DFT results

Within r2SCAN ΔSCF on r2SCAN+rVV10 geometries, a Cl atom (bonded to B; one of 3 alike) of intact adsorbed BCl3 on amorphous Si3N4 bearing 4.3 NH2 groups and 4.3 NH groups per square nanometer (coverage 0.86 per nm²) (remark: not checked against measurements; one small patch, and a learned potential made the glass; the surface is metastable, as it has a lower form) is found to have a chemical shift ΔE_b of the chlorine 2p3/2 binding energy relative to chlorine bonded to boron in BCl3 vapour of -4.02 eV, an initial-state contribution to the Cl 2p3/2 core-level shift relative to Cl bonded to B in gas-phase BCl3 of -2.68 eV and a final-state effect on the Cl 2p3/2 core-electron binding energy shift from Cl bonded to B in gaseous BCl3 of -1.34 eV. An F atom (bonded to Hf, and to Mo of the surface; one of 2 alike) of intact adsorbed HfF4 on 0.5 ML O(3-fold hollow)/Mo(110)-(2×1) (coverage 0.89 per nm²) was studied in RPBE ΔSCF on r2SCAN+rVV10 geometries (remark: its lab check passed, but had no case like this), where its F 1s binding energy (referenced to the Fermi level, calibrated to one measured line) equals 684.51 eV. Cu substituting for Hf in monoclinic hafnium dioxide (charge -1, spin 1, about C1 symmetry) was studied in DD-PBE0 on HSE06 geometries (remark: the ground state is unsure), where its total spin-up minus spin-down population of the Cu atoms equals 1.02 electrons, its total spin-up minus spin-down population of the Hf atoms equals 0.01 electrons and its total spin-up minus spin-down population of the O atoms equals 0.98 electrons. Within r2SCAN ΔSCF on r2SCAN+rVV10 geometries, an N atom (bonded to 2 C and Hf) of intact adsorbed Hf(NEtMe)4 on CoSi2(111) without adsorbates, its outer trilayer consisting of one Co plane between two Si planes (coverage 0.91 per nm²) (remark: its lab check passed, but had no case like this; the hole is probably overscreened in this small cell) is found to have a N 1s binding energy (referenced to the Fermi level, calibrated to one measured line) of 398.07 eV. perovskite CaTiO3 with 1 Ti for Ca and 1 Ca vacancy in 8 formula units (lowest arrangement found, stress-free, space group Pmm2) was studied in GGA-PBEsol (remark: not checked against measurements), where its calculated band-gap energy equals 2.27 eV. Sb-doped SiGe (F-43m, 3.7×10²⁰ cm⁻³, 1.56% of Si sites substituted) (ordered alloy, periodic array of neutral dopants, at the undoped r2SCAN lattice, no spin-orbit coupling) was studied in LAK on r2SCAN geometries (remark: the same calculation in HSE06 missed its lab check), where its E_F − E_V equals 1.239 eV, its optical m* for n-type carriers equals 0.342 m₀ and its unscreened Drude plasma energy equals 1.22 eV. Within harmonic transition-state theory on RPBE//rev-vdW-DF2, the reaction CoCp2* → Co(Cp)* + (Cp)* on Al/Co-terminated CoAl(110) (remark: the program warned about an electronic state; the saddle has no imaginary mode on a rigid slab; DFT didn't follow the whole path; the reactant is unbound in this method, so this means little) is found to have a 200 °C forward rate constant, log10(k/s⁻¹) of 3.0, a 300 °C forward rate constant, log10(k/s⁻¹) of 4.6 and a 400 °C forward rate constant, log10(k/s⁻¹) of 5.8. an adlayer of Cp on Al/Rh-terminated RhAl(110) (1.77 nm² cell) was studied in rev-vdW-DF2 (remark: not checked against measurements), where its average formation energy per adsorbate with respect to CH4 and H2 gases, 0.6 adsorbates/nm² equals 4.90 eV, its average formation energy per adsorbate with respect to CH4 and H2 gases, 1.1 adsorbates/nm² equals 4.90 eV, its average formation energy per adsorbate with respect to CH4 and H2 gases, 1.7 adsorbates/nm² equals 4.94 eV, its average formation energy per adsorbate with respect to CH4 and H2 gases, 2.3 adsorbates/nm² equals 4.96 eV, its average formation energy per adsorbate with respect to CH4 and H2 gases, 2.8 adsorbates/nm² equals 5.08 eV and its average formation energy per adsorbate with respect to CH4 and H2 gases, 3.4 adsorbates/nm² equals 5.20 eV. Within rev-vdW-DF2, Ti(N(CH3)2)2(NH3)Cp adsorbed on N/Ti-terminated TiN(100) (remark: this method missed its lab check) is found to have a ΔE_f [Ti(s), CH4(g), NH3(g), H2(g) reference] of 5.96 eV. Within LAK on r2SCAN geometries, an O atom (bonded to 2 In and 2 Ga at 1.86 to 2.34 Å) in amorphous In-Ga-Zn oxide (In:Ga:Zn = 3:1:2) (defect-free, quenched sample 5) (remark: such values missed their lab check; a learned potential made the glass) is found to have a C_Q(¹⁷O) of 3.37 MHz. Within optB88-vdW//rev-vdW-DF2, the reaction Ru(cymene)(chd)* → Ru(cyclo[C(C(CH3)2)CHCHC(CH3)CHCH])(chd)* + H* on Ru(0001) (chd: 1,3-cyclohexadiene, cymene: p-cymene) (remark: the same calculation in rev-vdW-DF2 missed its lab check) is found to have an activation barrier relative to the adsorbed reactant of 0.34 eV and a TS energy vs. gas-phase reactant of -1.42 eV. Within harmonic transition-state theory on RPBE//rev-vdW-DF2, the reaction W(CH3)6* → W(CH2)(CH3)5* + H* on W(110) (remark: a reactant or product has no intact minimum) is found to have a log10 of the fraction of gas-phase collisions with the surface that lead to reaction at 300 °C of -10.9. Within r2SCAN with HSE06 band edges + a polaron self-interaction correction, La substituting for Zr in monoclinic zirconium oxide (in the growth that favours it most, with chemical potentials relative to the elements of -8 eV for La and -9.04 eV for Zr) (remark: not checked against measurements) is found to have a defect formation energy ΔH_D,q (q = 0, E_F = E_V) of 2.86 eV. Within HSE06 on r2SCAN geometries, a Ga atom (neighbours O at 1.87, 1.89, 1.93 and 2.01 Å; H at 1.71 Å; nearest metal Zn at 2.75 Å; 1.71 Å from the defect) at an O vacancy holding one H (charge +1; as H on metal; the missing O was bonded to 1 In, 1 Ga and 2 Zn; nearest metals Zn at 1.7 Å, Zn at 1.8 Å, Ga at 2.1 Å, In at 3.0 Å and Zn at 3.2 Å) in amorphous InGaZnO4 (cooled at 3 K/ps) (remark: such values missed their lab check; a learned potential made the glass; includes a lasting rearrangement of the glass) is found to have a gallium-71 quadrupolar coupling C_Q of 18.0 MHz and an EFG asymmetry parameter η of 0.29. Within PBE0-D3(BJ)/SMD//B3LYP-D4, Ga–P bond cleavage in GaCl2(H2O)-PH2 (a cluster model of GaP) by HF in aqueous solution (3 further explicit waters, etchant at 1 mol/L, a path on which the metal first binds the new group) (remark: this method missed its lab check; in ωB97M-V/SMD it lies below a neighboring minimum, so is no barrier from that side; includes the metal's uptake of water; the metal may hold too few waters) is found to have a Gibbs free energy of TS3 (Ga-P bond cleavage) relative to the separated reactants at 25 °C of 0.6 kJ mol⁻¹. Al(CH3)3 on mono-F-terminated Si(100)-2×1 (one F per dimer atom) (coverage 0.85 per nm², intact) was studied in r2SCAN+rVV10 (remark: not checked against measurements; at best metastable, as a reacted form is lower in r2SCAN+rVV10), where its adsorption energy with respect to half a free trimethylaluminum dimer equals -0.07 eV. Within r²SCAN, N in an interstitial position in B4 zinc(II) oxide (net spin 2 μB at charge +1 and 1 μB at charge 0) (remark: such values missed their lab check) is found to have an E_rel (q = +1, from the q = 0 geometry) of 0.89 eV, a dimensionless Huang–Rhys coupling constant S for the defect relaxing in charge state +1 from its charge 0 geometry of 24, an effective phonon energy ħΩ in charge state +1, along the +1/0 configuration coordinate of 32 meV and an effective phonon energy ħΩ in charge state 0, along the +1/0 configuration coordinate of 35 meV. Isopropoxodimethylaluminium adsorbed on a full inhibitor layer of bis(dimethylamino)dimethylsilane (bound by SiMe2(NMe2)2 + H* → SiC4H12N* + C2H7N; 2.1 per nm²) on amorphous SiO2 with 4.1×10¹⁴ OH/cm² (1.45 nm² cell) was studied in transition-state theory on ωB97M-V//r2SCAN+rVV10 (remark: not checked against measurements; one patch of a glass that a learned potential made; the slab has a lower form; with estimated vibrations), where its activation energy for molecular desorption from the Arrhenius equation at 250 °C equals 1.36 eV, its decadic logarithm of the molecular desorption rate constant in s⁻¹ at 150 °C equals 4.3, its decadic logarithm of the molecular desorption rate constant in s⁻¹ at 250 °C equals 7.4 and its decadic logarithm of the molecular desorption rate constant in s⁻¹ at 350 °C equals 9.5. Within HSE06 on r2SCAN geometries, an O atom (bonded to 3 In and 1 Zn; 3.38 Å from the defect) at interstitial H (charge -1; as a hydroxyl; nearest metals Ga at 2.3 Å, Zn at 2.4 Å, Zn at 2.5 Å, Ga at 2.6 Å and In at 2.8 Å) in amorphous In-Ga-Zn-O (In:Ga:Zn = 1:1:2) (remark: such values missed their lab check; a learned potential made the glass; metals trap two of the electrons, and in HSE06 such forms are almost never as stable as charge +1; includes a lasting rearrangement of the glass) is found to have a C_Q(¹⁷O) of -1.39 MHz. Within rev-vdW-DF2//r2SCAN+rVV10, the reaction In* + F* + Hhfac(g) → In(hfac)* + HF(g) at a top In atom (originally bonded to 3 O and 3 F) on fluorinated In2O3(111) surface of the bixbyite phase at a F coverage of 3.4 nm⁻² (1.78 nm² cell) (remark: not checked against measurements; a state may be metastable) is found to have a reaction energy for uptake of the ligand of 0.26 eV. Within optB88-vdW//rev-vdW-DF2, an adlayer of atomic Cl on Si-terminated C49-TiSi2(021) (axes a < c < b) (1.36 nm² cell) (remark: not checked against measurements; the surface itself rearranges; at best metastable in rev-vdW-DF2; lies above a mixture of thinner and denser layers in rev-vdW-DF2; may be far too high, as forms that rebuild the surface were set aside) is found to have an integral formation energy per adsorbate at 11.8 nm⁻², referred to gaseous Cl2 of -1.79 eV. C substituting for Al in wurtzite aluminium nitride (charge -2, spin 1/2, about Cs symmetry, nucleus: Al with 4 N at 1.83 to 1.91 Å, 4.39 Å from the atom with the most spin) was studied in PBEsol on HSE06 geometries (remark: this charge is never the stable one), where its ²⁷Al nuclear quadrupole coupling constant (NQCC) equals 3.36 MHz and its atomic spin population (Voronoi partitioning) equals 0.004 electrons. The reaction SiHCl(g) + H* → SiH2Cl* (insertion in a surface bond) at a surface Ge atom next to Ge on hydrogen-terminated Si(001)-2×1 surface (2.36 nm² cell) was studied in r2SCAN+rVV10 (remark: not checked against measurements), where its E_ads of the unreacted molecule (negative = bound) equals -0.95 eV and its reaction energy relative to the separated reactants equals -2.68 eV. the (201)[010] symmetric tilt grain boundary in θ-CuAl2 was studied in r²SCAN (remark: not checked against measurements; may include another fault beside the boundary), where its grain boundary formation energy equals 0.226 J/m² and its excess volume divided by interface area, δV equals -0.03 angstrom.